DFT results

orthorhombic CuInHfS3 in Cmcm, no. 63 (elements: metals) was studied in r2SCAN+rVV10, where its ΔE for the lowest-energy site swap of two unlike atoms equals 2.10 eV.